Computed values

DFT-r2SCAN gives an In atom (bonded to 4 O and 1 H; to 5 O without the defect; 1.82 Å from the defect) at an O vacancy holding two H (charge +2; as one H on metal and a hydroxyl; the missing O was bonded to 3 In and 1 Zn; nearest metals In at 1.8 Å, Zn at 2.0 Å, In at 2.4 Å, In at 2.6 Å and Ga at 3.5 Å) in amorphous InGaZnO$_{4}$ (remark: not checked against measurements; a learned potential made the glass; includes a lasting rearrangement of the glass; without the cell's charged background, about 0.2 eV higher per unit of positive charge; with the core hole its sign may differ) an initial-state In 1s binding energy relative to the average for indium in the defect-free film of 0.58 eV and an initial-state indium 1s core-electron binding energy minus that of the same atom without the defect of 0.45 eV.